Calculated properties

nitrogen substituting for oxygen near the interface of amorphous HfO2 on amorphous In3GaZn2O8, layer: amorphous In3GaZn2O8, distance from interface 1: 2.6 Å, bonded atoms: 3 In + 1 Zn; r²SCAN (remark: one site in one model; includes a wider rearrangement of the stack; not converged with the cell's size; its depth differs with its charge; the same calculation in HSE06 missed its lab check); effective correlation energy U_eff at charge state +4 0.51 eV; effective correlation energy U_eff at charge state +3 0.13 eV; effective correlation energy U_eff at charge state +2 -0.52 eV
wet-etch step in which H3PO4 in water breaks the In-N bond of the InN cluster model In(OH)F(H2O)-NHIn(OH)2(H2O), 1 M etchant, 3 more waters treated explicitly, bond from the metal to the incoming group forms first; LC-ωPBE-D3(BJ)/SMD//B3LYP-D4 (remark: this method missed its lab check; includes the metal's uptake of water; the metal may hold too few waters; forms with a further bridge, which can be much lower, were left out); reactant-complex free energy at 25 °C, referenced to the free reactants -76.9 kJ/mol; Gibbs energy of activation Δ‡G for TS1 measured from the isolated reactants (formation of the In-O bond, 25 °C) -51.7 kJ/mol; ΔG of the intermediate vs. separated reactants (bond intact, new ligand other than H2O on the metal, 25 °C) -91.7 kJ/mol; Gibbs free energy of TS2 (In–N bond cleavage with H transfer) relative to the separated reactants at 25 °C -15.9 kJ/mol; free energy of the product complex with respect to the isolated reactants at 25 °C -113.2 kJ/mol
α-quartz SiO2 (space group P3221), Re on Si's site, charge +2, spin 1/2, about C2 symmetry, nucleus: Si with 4 O at 1.58 to 1.73 Å, 3.28 Å from the atom with the most spin, mean of 2 alike; HSE06 (remark: the isotropic part lacks core polarization); ²⁹Si A-tensor principal component of least magnitude -3.64 MHz; intermediate-magnitude principal value of the ²⁹Si hyperfine tensor -3.72 MHz; largest-magnitude principal value of the ²⁹Si hyperfine tensor -6.72 MHz
HfSiO4 (space group I41/amd), vacancy of O next to interstitial H, charge -1, atom: O with 1 Si at 1.62 Å and 2 Hf at 2.24 to 2.32 Å, 4.1 Å from the defect; PBEsol ΔSCF on r2SCAN geometries (remark: such values missed their lab check); O 1s core-level shift (CLS) referenced to the ideal bulk crystal -0.73 eV
amorphous As2Se3, reaction As-Se + H2 → As-H + H-Se of one molecule with one As-Se bond, at one 2.46 Å bond picked as typical, with the attacked As bonded to 3 Se, and the leaving Se to 1 Se and 1 As at an angle of 108° to the bond; r2SCAN+rVV10 (remark: barely checked against measurements; a learned potential made the glass; other bonds change too; probably about 0.2 eV too low, to judge by coupled cluster on molecules); barrier height ΔE‡ relative to the infinitely separated molecule and glass 1.86 eV; barrier to reaction from the molecule's energetically most favourable state beside the bond 1.32 eV
amorphous oxide of In and Ga in the atomic ratio 1:5, O atom (bonded to 1 In and 2 Ga; 2.77 Å from the defect) at an O vacancy (charge +2; the missing O was bonded to 1 In and 2 Ga; nearest metals Ga at 2.5 Å, In at 2.7 Å, In at 3.4 Å, Ga at 3.6 Å and Ga at 3.7 Å); LAK on r2SCAN geometries (remark: such values missed their lab check; a learned potential made the glass; includes a lasting rearrangement of the glass); ¹⁷O quadrupole coupling constant (C_Q) 5.92 MHz
amorphous InGaZnO4 cooled from the melt at 3 K/ps, Ga atom (bonded to 4 O; 3.04 Å from the defect) at an O vacancy with one H 2.3 Å away (charge -1; as H on metal; the missing O was bonded to 2 In and 1 Ga; the metals nearest to the vacant site are Ga at 1.4 Å, In at 1.8 Å, In at 2.2 Å, Ga at 3.3 Å and Zn at 3.5 Å); HSE06 on r2SCAN geometries (remark: such values missed their lab check; a learned potential made the glass; metals trap two of the electrons, and in HSE06 such forms are almost never as stable as charge +1); gallium-71 quadrupolar coupling C_Q -27.2 MHz
TiRu (space group Pm-3m), cadmium atom occupying a titanium lattice site; r²SCAN (remark: not checked against measurements; may not be converged with the cell's size); defect formation energy of dissolved Cd, chemical potentials fixed by bulk Cd and bulk Ti 2.11 eV
anatase titanium dioxide (space group I41/amd), manganese atom occupying a titanium lattice site, charge +1, spin 2, about Cs symmetry, nucleus: O with 1 Mn at 1.88 Å and 2 Ti at 1.95 to 2.02 Å, 1.88 Å from the atom with the most spin, mean of 2 alike; HSE06 (remark: a lower, rearranged state exists; a state with opposed spins is lower; the ground state is unsure); ¹⁷O isotropic hyperfine coupling constant -2.91 MHz; anisotropic ¹⁷O hyperfine coupling constant b (A∥ = a + 2b) -3.72 MHz; oxygen-17 quadrupole coupling constant (QCC) -3.63 MHz; nuclear quadrupole coupling asymmetry η 0.09; Voronoi spin population of the atom 0.077 electrons; s-orbital spin population in the atom's PAW sphere 0.002 electrons
reaction SiCl4* → SiCl3* + Cl* on Ni/Si-terminated NiSi(111) with 1.9 dmap (1-dimethylamino-2-propoxide) per nm² preadsorbed, 1.54 nm² cell, dmap: 1-dimethylamino-2-propoxide; harmonic transition-state theory on RPBE//rev-vdW-DF2 (remark: the layer has a lower arrangement that the search missed; DFT didn't follow the whole path; may be too fast, as any rise to the separated fragments isn't counted); log10 of the reactive sticking coefficient at 300 °C, neglecting site blocking by the layer -19.4
c-boron nitride, magnesium atom occupying a boron lattice site complexed with a silicon atom occupying a boron lattice site, charge +1, spin 1/2, about Cs symmetry, nucleus: N with 4 B at 1.56 to 1.57 Å, 2.32 Å from the atom with the most spin; HSE06; site-projected net spin of p character (PAW sphere) 0.059 electrons
non-polar orthorhombic (Pbcn) HfO2 with Sc on 3.12% of the cation sites and V on 3.12% of the cation sites, stress-free, one quasi-random Hf30ScVO64 cell; PBEsol (remark: not checked against measurements); energy above the polar orthorhombic phase (Pca2_1) 45.9 meV per formula unit